DFT results

Sn2O(SeO3) in C2/m, monoclinic / r2SCAN+rVV10 / heat of formation: -1.12 eV/atom